Computed values

Q: What does r2SCAN meta-GGA give for an O atom (bonded to 2 Ga and 1 Zn at 1.82 to 2.09 Å) in amorphous oxide of Ga and Zn in the atomic ratio 5:1 (quenched structure 6, no defects) (remark: such values missed their lab check; a learned potential made the glass)?
A: The ¹⁷O quadrupole coupling constant (C_Q) is 5.81 MHz and the electric-field-gradient (EFG) asymmetry η is 0.25.

Q: What does r²SCAN+rVV10 give for the band of the Si-O stretch of OH bonded to Si (mixed with the motion of the slab's own bonds; one mode per cell) at the reacting site after the step O-HfBr3* + H2S → O-HfBr2(SH)* + HBr (earlier: HfBr4 binds at O-H and loses Br as HBr) on α-cristobalite SiO2(101) with 4.9 single silanols per nm² (1.6 nm² cell) (remark: not checked against measurements; the product may have lower forms)?
A: The per-cell infrared absorption intensity for light polarized normal to the surface is 51 km/mol.

Task: estimate the r2SCAN meta-GGA result for a Zn atom (bonded to 4 O; 2.68 Å from the defect) at an O vacancy (charge 0; the missing O was bonded to 3 In and 1 Zn; nearest metals In at 1.6 Å, In at 2.1 Å, In at 2.4 Å, Zn at 2.7 Å and In at 3.7 Å) in amorphous oxide of In and Zn in the atomic ratio 2:1 (remark: not checked against measurements; a learned potential made the glass; it may ionize in a larger cell; with the core hole its sign may differ).
Answer: initial-state chemical shift of the Zn 1s binding energy from its mean in the defect-free film 0.55 eV and initial-state Zn 1s core-level binding energy shift relative to the same atom in the defect-free structure 0.30 eV

Task: estimate the r²SCAN+rVV10 on rescaled r²SCAN geometries result for O trapped at a vacancy of Nb in NbB2 [P6/mmm] (remark: not checked against measurements; the real crystal is probably full of vacancies, unlike this ideal one).
Answer: log₁₀(N_vac/N_host) for a trapped O fraction of 0.5 at T = 100 °C -18.4, log₁₀(N_vac/N_host) for a trapped O fraction of 0.5 at T = 400 °C -10.6 and log₁₀(N_vac/N_host) for a trapped O fraction of 0.5 at T = 800 °C -7.0

Task: estimate the r2SCAN meta-GGA result for an O atom (bonded to 1 In and 3 Zn; 2.56 Å from the defect) at an O vacancy holding one H (charge -1; as H on metal; the missing O was bonded to 1 In and 3 Zn; nearest metals Zn at 1.5 Å, Zn at 1.9 Å, In at 2.2 Å, Zn at 2.7 Å and Zn at 2.9 Å) in amorphous oxide of In and Zn in the atomic ratio 1:3 (remark: such values missed their lab check; a learned potential made the glass; it may ionize in a larger cell; metals trap two of the electrons, and in HSE06 such forms are almost never as stable as charge +1).
Answer: ¹⁷O quadrupole coupling constant (C_Q) 1.95 MHz and electric-field-gradient (EFG) asymmetry η 0.54

Task: estimate the r²SCAN+rVV10 result for trisilylamine adsorbed on aminated monoclinic HfO2(001), with 3.8 bridging NH2 and 3.8 bridging OH per nm² (coverage 0.95 per nm², intact) (remark: the surface is metastable, as it has a lower form).
Answer: substrate deformation energy E_def,sub 0.86 eV, deformation energy of the adsorbate 2.72 eV, interaction energy of the deformed adsorbate and surface -4.34 eV and dispersion component of the adsorption energy from the nonlocal correlation functional -0.53 eV

Q: What does HSE06 ΔSCF on r²SCAN geometries give for a Ca_Ga center in GaAs (charge -1, atom: Ga with 4 As at 2.40 to 2.47 Å, 4.1 Å from the defect) (remark: such values missed their lab check, which had only other elements; one k-point can split like atoms by about 0.3 eV)?
A: The Ga 2p core-level binding energy shift from the defect-free crystal is -0.27 eV.

Q: What does HISS give for a Re_Mo center in 2H-MoS2 [No. 194] (total spin moment of 0 μB in the +1 charge state and 1 μB in the 0 charge state) (remark: probably too deep; this method missed its lab check)?
A: The (+/0) defect level above the top of the valence band is 0.90 eV and the (+/0) defect level below the bottom of the conduction band is 0.43 eV.